formula & symmetry & system & theory & remark & result \\
\hline
Mo in hcp Ru at the symmetric tilt grain boundary with boundary plane (10$\bar{1}$3) and rotation axis [1$\bar{2}$10] & - & one segregated atom for every 0.67 nm² of boundary & RPBE & only its sign in r2SCAN was checked against measurements & Δ(2γ_int) per solute atom in the Rice-Wang model, solute at its most stable site on either fracture surface (negative = embrittling) 0.02 eV \\
interstitial O near the interface of amorphous SiO2 on amorphous InGaZnO4 (model 2) & - & 1.1 Å into the amorphous InGaZnO4 from interface 2, bonded to 2 In + 1 Zn at charge +2, bonded to 2 In + 1 Zn at charge -2 & TASK & one site in one model; a metastable level in HSE06; the defect moves or rebonds away from this site; not converged with the cell's size; the same calculation in HSE06 missed its lab check & (0/-1) charge transition level above the a-InGaZnO$_{4}$ VBM 1.29 eV \\
a-HfO$_{2}$ with a surface OH coverage of 6.7 per nm² & - & reaction O-H* + RuCp2 → O-Ru(C5H5)* + CpH (RuCp2 = bis(cyclopentadienyl)ruthenium), A = 1.19 nm², P = 10 Pa & transition-state theory on r2SCAN+rVV10 & this method missed its lab check on sticking probabilities; one patch of a glass that a learned potential made & lg(r$_{net}$ / s⁻¹) per site, competing pathways excluded, T = 150 °C -13.9; lg(r$_{net}$ / s⁻¹) per site, competing pathways excluded, T = 250 °C -11.1; lg(r$_{net}$ / s⁻¹) per site, competing pathways excluded, T = 350 °C -9.3; lg(r$_{net}$ / s⁻¹) per site, competing pathways excluded, T = 450 °C -8.1 \\
NiSi$_{2}$ thermal ALD with sequential Ni(Cp)2 and SiH$_{2}$I$_{2}$ pulses on Si-terminated NiSi$_{2}$(111) & - & doses: 10 Pa for 2 s then 100 Pa for 10 s, with 5 s purges & a mean-field microkinetic model on rev-vdW-DF2 (worse than guessing on published processes) & this model missed its lab check; growth from the precursor alone may be false; the model has no sink for the precursor's carbon, so any that stays limits growth; some by-products' volatility is assumed; self-limited growth & net Ni GPC at 400 °C 3.8 atoms/nm²; net Si GPC at 400 °C 7.6 atoms/nm² \\
Al-doped rutile TiO$_{2}$ with 2 Al replacing Ti and 1 O vacancy per 8 formula units & - & epitaxial (101) film at a biaxial strain of +1%, most stable of the arrangements tested, P1 structure, in the ideal rutile frame & r2SCAN+rVV10 & not checked against measurements; undoped rutile TiO2 comes out much too soft; includes local shifts around the defects & average polar displacement of Ti along a 0.045 Å; mean Ti polar displacement along the b axis 0.044 Å; mean polar displacement Δ_Ti along c 0.042 Å; ionic polarisation (point-charge model, formal valences) 13.8 μC cm⁻² \\
wet-etch step in which aqueous F⁻ breaks the Si-Ge bond of the SiGe cluster model SiH$_{2}$(GeH$_{3}$)-GeH$_{3}$ & - & explicit solvation by 3 further H2O, 1 mol dm⁻³ etchant, by an associative mechanism & PBE0-D3(BJ)/SMD//B3LYP-D4 & this method missed its lab check; no saddle was found, so a constrained structure stands in for it & free energy of the second transition state (Si–Ge bond breaking) relative to the isolated reactants at 25 °C 83.5 kJ mol⁻¹; Gibbs free energy of TS3 (Si-O bond formation) relative to the separated reactants at 25 °C 85.7 kJ mol⁻¹ \\
ion-pair production in the gas phase (e + ZrH$_{2}$F$_{2}$ → ZrH$_{2}$F⁺ + F⁻ + e) & - & - & r2SCAN-D4//ωB97X-D3(BJ) & not checked against measurements & E$_{th}$ (thermochemical, 0 K) 11.16 eV \\
wurtzite-structure ZnO containing 8.33 at.% lithium and 8.33 at.% indium relative to total cations & - & no applied stress, one SQS realization with cell contents Zn$_{40}$Li$_{4}$In$_{4}$O$_{48}$ & DFT-LDA & not checked against measurements & unit-cell edge length a 3.218 Å; lattice parameter c 5.130 Å \\
amorphous InGaZnO4 of low density (5.24 g/cm³) & - & O atom (bonded to 2 In and 2 Zn; to 2 In and 1 Zn without the defect; 2.37 Å from the defect) at interstitial H (charge -1; as H on metal; nearest metals In at 1.8 Å, In at 1.9 Å, Zn at 2.6 Å, Ga at 2.8 Å and In at 3.4 Å) & r2SCAN meta-GGA & not checked against measurements; a learned potential made the glass; usually not the lowest form at this charge; includes a lasting rearrangement of the glass; without the cell's charged background, about 0.2 eV higher per unit of positive charge; with the core hole its sign may differ & initial-state contribution to the O 1s binding energy shift from the average over O atoms in the defect-free film -0.20 eV; O 1s binding energy shift in the initial-state approximation, relative to the same atom without the defect 0.03 eV \\
β-Si$_{3}$N$_{4}$ & - & manganese substitutional on silicon (MnSi), defect charge +1, total spin 1, approximate point group Cs & HSE06 hybrid DFT & - & sum of Mn atomic spin populations 2.03 electrons; sum of N atomic spin populations -0.09 electrons; sum of Si atomic spin populations 0.06 electrons \\
GaN(0001) with three NH$_{2}$ and one NH$_{3}$ per four surface Ga atoms (one adsorbate on each) & - & band of the rock of NH2 bonded to Ga (mixed with the rock of NH3 bonded to Ga; wag of NH2 bonded to Ga; the highest in wavenumber of 3 such; one mode per cell), simulation cell of 1.0 nm² & DFT (PBEsol) & not checked against measurements; the slab has an unscreened polarization field & IR intensity per cell from the dynamic dipole normal to the surface 19 km/mol \\
a-HfOF$_{2}$ & - & reaction Hf* + 4 F* + 2 HBr(g) → Hf vacancy + HfF2Br2(g) + 2 HF(g) at a top Hf atom (originally bonded to 6 F), cell area 1.39 nm² & ωB97M-V//r2SCAN+rVV10 & r2SCAN+rVV10 missed its lab check on which materials etch; one site of one small amorphous model & overall energy of reaction per atom etched 3.43 eV \\
NiSi(010) (clean surface, Pnma indexing, b = shortest axis) & - & surface Si atom (bonded to 4 Ni and Si, and to Se of the adsorbate; 0.1 Å above the adsorbate-free surface's top heavy atom) beside reacted H2Se (split into Se (on Ni and Si) and 2 × H (on Si)), areal coverage of 0.89 per square nanometer & r2SCAN+rVV10 & the thin slab distorts; the surface is metastable, as it has a lower form; other products may be lower & minimum Si–Ni bond length 2.27 Å; maximum Si–Ni bond length 2.44 Å; silicon–silicon bond length 2.48 Å; Si–Se bond length to the adsorbate 2.35 Å \\
wurtzite AlN & P6$_{3}$mc, hexagonal & lithium at an interstitial site ($\mathrm{Li_{i}}$), N$_{defect}$ = 1e20 cm^-3, charge state +1, free-carrier scattering omitted & PBEsol (partly with r2SCAN force constants) + T-matrix and Boltzmann transport & the same calculation in r2SCAN missed its lab check on dopants that give free carriers; the defect's scattering is probably a little low & average defect scattering rate of 2 THz phonons from the force-constant difference alone 0.12 ns⁻¹; average defect scattering rate of 3 THz phonons from the force-constant difference alone 0.65 ns⁻¹; average defect scattering rate of 4 THz phonons from the force-constant difference alone 2.1 ns⁻¹; average defect scattering rate of 6 THz phonons from the force-constant difference alone 15 ns⁻¹; average defect scattering rate of 8 THz phonons from the force-constant difference alone 68 ns⁻¹; average defect scattering rate of 12 THz phonons from the force-constant difference alone 55 ns⁻¹ \\
gas-phase reaction SnCl4(SMe2) → SnCl4 + Me2S & - & - & a collision-limit estimate on r2SCAN-D4//PBE0-D3(BJ) & not checked against measurements & log10 of the upper limit to the high-pressure-limit rate constant (s⁻¹) at 200 °C 11.9; log10 of the upper limit to the high-pressure-limit rate constant (s⁻¹) at 300 °C 12.9 \\
CF$_{3}$CHCHC(CF$_{3}$)O adsorbed on θ-CuAl$_{2}$(001) with Al termination & - & - & RPBE//rev-vdW-DF2 & the same calculation in rev-vdW-DF2 missed its lab check & adsorption energy (negative values indicate binding) -1.81 eV; formation energy with H$_{2}$O(g), CH$_{4}$(g), HF(g) and H$_{2}$(g) as reference species 9.11 eV \\
quartz (SiO$_{2}$) & P3$_{2}$21, trigonal & complex formed by an arsenic substitutional on silicon and an oxygen vacancy defect (AsSi–VO), total magnetic moment 1 μB for q = +2 and 0 μB for q = +1, metastable configuration at q = +2 & r2SCAN meta-GGA & one charge would lose its carrier to a band; such values missed their lab check & effective phonon energy at charge +2, +2/+1 configuration coordinate 24 meV; ΔE$_{rel}$ at q = +1, initial geometry q = +2 1.30 eV; Huang–Rhys factor on the q = +1 potential energy surface, starting from the q = +2 structure 34; effective phonon energy at charge +1, +2/+1 configuration coordinate 31 meV; 0 K emission peak width (FWHM) for capture of a CBM electron by the +2 charge state 0.65 eV \\
gaseous VCl3I & - & name: trichloroiodovanadium & B2GP-PLYP-D3(BJ)//ωB97X-D3(BJ) & not checked against measurements; the double hybrid and the other functionals disagree & vertical IP 7.88 eV \\
transition state of the gas-phase protolysis Rh(C2H4)2(acac) + HCl → Rh(C2H4)2Cl + Hacac & - & singlet path; Hacac: acetylacetone (enol), acac: acetylacetonate & ωB97X-D3(BJ) & - & length of the forming H–O bond 1.22 Å; MBO of the forming H–O bond 0.38 \\
non-crystalline Al$_{2}$O$_{3}$ layer over a non-crystalline In$_{3}$GaZn$_{2}$O$_{8}$ underlayer & - & O atom (bonded to 2 Al at 1.79 to 1.80 Å, 1 Zn at 2.02 Å and 1 In at 2.41 Å; 3.2 Å from the defect's centre; 0.7 Å into the amorphous In3GaZn2O8 from the interface) at an O vacancy with added NH (charge +3; spin moment 1 μB; 1.0 Å into the amorphous In3GaZn2O8 from the interface) in a stack & HSE06 ΔSCF & atoms' shifts narrowly missed their lab check; one small model of the interface; the mean of any spin-split line; includes a wider rearrangement of the stack; atoms move off their sites & ΔBE(O 1s) vs. the interior mean of defect-free amorphous In$_{3}$GaZn$_{2}$O$_{8}$ 1.92 eV \\
Mo thermal ALD on Mo(110) with Mo(acac)3 as precursor, O$_{3}$ as first co-reactant and H$_{2}$ as second co-reactant & - & doses: 10 Pa for 2 s then 100 Pa for 10 s then 100 Pa for 10 s, with 5 s purges, acac: acetylacetonate & a mean-field microkinetic model on optB88-vdW//rev-vdW-DF2 (worse than guessing on published processes) & this model missed its lab check; the precursor already loosens a ligand as it lands; the model has no sink for the precursor's carbon, so any that stays limits growth; saturation is unsure, as dense layers rebuild the surface; self-limited growth, with solid MoO2 favoured & net Mo GPC at 400 °C 1.2 atoms/nm² \\
Cl-passivated Si(100)-2×1 with each dimer atom bonded to one Cl & - & PH3 adsorbed, supercell area of 1.18 nm² & r2SCAN+rVV10 & - & Δμ$_{z}$ of the cell on adsorption, with z along the outward normal and positive meaning positive end outward -0.01 e Å; zero-point energy (ZPE) contribution to the adsorption energy 0.02 eV; entropy of adsorption in the harmonic approximation at 250 °C and 1 bar -94 J/(mol K) \\
threefold-coordinated N with a dangling bond (bonded to two Al and one Ga) near Si$_{3}$N$_{4}$/Al$_{0.25}$Ga$_{0.75}$N interfaces on polar Al$_{0.25}$Ga$_{0.75}$N faces & - & 0.8 Å into the Al0.25Ga0.75N from interface 2, the N face, (000-1), of Al0.25Ga0.75N against Si3N4, total charge 0, reaction: N-H + H′2 → N-H′ + HH′ & r2SCAN meta-GGA & one path at one site in one model; an end point may not be fully relaxed; more than one step, with one saddle converged; the path dips below its end; not checked against measurements & energy of the transition state relative to the final state 0.86 eV \\
N on O's site in amorphous In-Ga-Zn oxide (In:Ga:Zn = 1:4:1) & - & at an O site originally bonded to Ga at 1.80 Å, Ga at 1.81 Å, Ga at 2.03 Å & r2SCAN meta-GGA & a learned potential made the glass; not checked against measurements, and a related check on crystals missed; one site in one model; includes a lasting rearrangement of the glass & E(+1/-1) - E$_{VBM}$ 1.22 eV \\
gas-phase dissociative ionization e⁻ + BH(OMe) → B(OMe) + H⁺ + 2 e⁻ & - & - & r2SCAN-D4//ωB97X-D3(BJ) & not checked against measurements & E$_{th}$ (thermochemical, 0 K) 16.23 eV \\
decomposition of adsorbed CH$_{2}$OH to adsorbed HCHO and adsorbed H on the silicon-terminated (10$\bar{1}$1) face of hexagonal MoSi$_{2}$ & - & - & harmonic transition-state theory on optB88-vdW//rev-vdW-DF2 & the same calculation in rev-vdW-DF2 missed its lab check on barriers; the surface itself rearranges & lg(k$_{fwd}$/s⁻¹) at 200 °C 6.6; lg(k$_{fwd}$/s⁻¹) at 300 °C 7.8; lg(k$_{fwd}$/s⁻¹) at 400 °C 8.6 \\
amorphous In-Ga-Zn-O (In:Ga:Zn = 3:1:2) & - & Zn atom (neighbours O at 1.92, 1.98, 2.01 and 2.03 Å; nearest metal Ga at 3.00 Å; 2.03 Å from the defect) at an O vacancy (charge +2; the missing O was bonded to 2 In and 1 Zn; nearest metals Zn at 2.0 Å, In at 2.3 Å, In at 2.6 Å, Ga at 3.2 Å and Zn at 3.3 Å) & HSE06 on r2SCAN geometries & such values missed their lab check; a learned potential made the glass; the sign means little, as η is near 1 & C_Q(⁶⁷Zn) -19.4 MHz; asymmetry parameter of the nuclear quadrupole interaction 0.92 \\
the reaction Rh(acac)(CO)2(g) + 3/2 N2H4(g) → Rh(s) + 3 HCN(g) + 4 CO(g) + 5 H2(g) & - & acac: acetylacetonate & RPBE//rev-vdW-DF2 & this method missed its lab check, putting depositions too far uphill & reaction energy from total electronic energies 7.05 eV; free energy of reaction, ΔG$_{r}$, at 200 °C and a partial pressure of 1 bar for each gas -0.83 eV; free energy of reaction, ΔG$_{r}$, at 300 °C and a partial pressure of 1 bar for each gas -2.15 eV; free energy of reaction, ΔG$_{r}$, at 400 °C and a partial pressure of 1 bar for each gas -3.48 eV \\
bare RuAl(110) surface & - & surface Ru atom (bonded to 6 Al and 4 Ru, and to Mo of the adsorbate; 0.3 Å below the adsorbate-free surface's top heavy atom) beside intact adsorbed MoF6, areal coverage of 1.00 per square nanometer & RPBE ΔSCF on r2SCAN+rVV10 geometries & its lab check passed, but had no case like this; partly dissociated, with a bond stretched by over 18%; its calibration, in a metal, may not carry over; at best metastable, as a reacted form is lower & binding energy of the Ru 3d5/2 photoemission line (zero at the Fermi level, calibrated using one measured line) 279.23 eV \\
hydroxylated β-Ga2O3(010), with 5.8 terminal OH and 5.8 bridging OH per nm², after replacing 11.6 OH per nm² by Cl & - & 1.37 nm² cell & rev-vdW-DF2//r2SCAN+rVV10 & a rebuilt layer, which a real surface needn't reach & shift of the vacuum level from the unmodified surface, relative to the potential deep in the slab 1.48 eV \\
the gas-phase dissociative ionization e⁻ + GaBr2I → GaBr2⁺ + I + 2 e⁻ & - & - & ωB97M-V//ωB97X-D3(BJ) & not checked against measurements & E$_{th}$ (thermochemical, 0 K) 10.57 eV \\
diamond-cubic Ge & - & $\mathrm{Ta_{i}}$ migration, path: the lowest for long-range travel, charge +1 & r2SCAN meta-GGA & this method missed its lab check & diffusion barrier at -1.5% volume change under isotropic (hydrostatic) strain 1.176 eV; diffusion barrier at +1.5% volume change under isotropic (hydrostatic) strain 0.959 eV; minimum hopping barrier among orientations at ε$_{biaxial}$ = -2% in the (001) plane 1.214 eV; minimum hopping barrier among orientations at ε$_{biaxial}$ = +2% in the (001) plane 0.837 eV; E$_{m}$ under [110] uniaxial stress at -1% strain (most favourable orientation) 1.086 eV; E$_{m}$ under [110] uniaxial stress at +1% strain (most favourable orientation) 0.965 eV \\